Calculated properties

Sr2SH2 (P-3m1), +2.25% shear strain between [1-100] and [0001] by HSE06 -> computed minimum direct band gap 4.081 eV, median photon energy hν for optical transitions 7.894 eV, energy difference ΔE with respect to the unstrained lattice 1.089 meV/atom, shearing stress (τ) 0.732 GPa
L10 PdFe by PBEsol -> formation energy from the elements -0.05 eV/atom
SnRhS (P2_1/c) by PBEsol+DMFT -> largest long-lived d-shell local moment in the paramagnetic state 0.000 μB, max. d-shell μ_inst 1.210 μB
CoFeSi (P6_3/mmc) by TPSS -> density of states within about 0.2 eV of the Fermi energy 0.943 states/eV per atom, spin polarization near the Fermi level -46.10 %, maximum site-projected spin moment 2.092 μB